Simulation summary

Formula & System & Method & ZPE(TS) − ZPE(adsorbed reactants) [eV] & Vibrational zero-point contribution to the saddle-point energy relative to the reactants at infinite separation [eV] & ΔZPE of adsorption prior to reaction [eV] & ΔZPE (separated reactants → separated products) [eV] \\
\hline
α-cristobalite SiO2(101) with 4.9 single silanols per nm² & reaction O-H* + B(OMe)3 → O-B(OMe)2* + MeOH (first ligand exchange), 1.63 nm² cell & r²SCAN+rVV10 & -0.13 & -0.14 & -0.01 & -0.05 \\